Calculated properties

r²SCAN gives trigonal Hf2Pt9Ti (P-3m1, No. 164) (-2.25% biaxial strain in (0001), no Poisson relaxation) a lowest optical phonon at the zone centre (negative if imaginary) of 75.08 cm⁻¹.

HSE06+D3(BJ) gives triclinic Br3INb2O2 (P1, No. 1) a computed smallest direct gap of 1.964 eV.

r²SCAN gives Ta2RuAl3 (P63/mmc) a resistivity from phonons at 300 K (in the basal plane) of 70.50 μΩ cm, a resistivity from phonons at 300 K (along c) of 46.46 μΩ cm, an electron-phonon coupling constant λ of 0.640 and an electrons' mean free path at 300 K of 2.696 nm.

r²SCAN predicts that Rh5Ge3 (Cmmm) has a density of states within about 0.2 eV of the Fermi level of 0.393 states/eV per atom.